Calculated properties

When the removal of OH from gaseous ReO(OH) to leave ReO is calculated with B2GP-PLYP-D3(BJ)//ωB97X-D3(BJ) (remark: not checked against measurements; a ground state's spin is unsure; lacks the spin-orbit correction), the ΔE_diss(0 K) is 5.10 eV.

When the removal of PH3 from gaseous HfF4(PH3) to leave HfF4 is calculated with PBE0-D3(BJ)//ωB97X-D3(BJ) (remark: not checked against measurements), the ΔE_diss(0 K) is 0.41 eV.